{"compound": "RuTi", "space_group": "Pm-3m, cubic", "system": "migration of the oxygen interstitial", "method": "r2SCAN+rVV10 on rescaled r2SCAN geometries", "remark": "not checked against measurements", "Em (3D diffusion, without ZPE) [eV]": 1.89, "Em for 3D diffusion (incl. r2SCAN ZPE) [eV]": 1.88}
{"compound": "W", "space_group": "Pm-3n, cubic", "system": "migration of the carbon interstitial", "method": "RPBE on rescaled r2SCAN geometries", "remark": "the same calculation in r2SCAN missed its lab check on diffusivities", "Em (3D diffusion, without ZPE) [eV]": 0.76, "Em for 3D diffusion (incl. r2SCAN ZPE) [eV]": 0.74}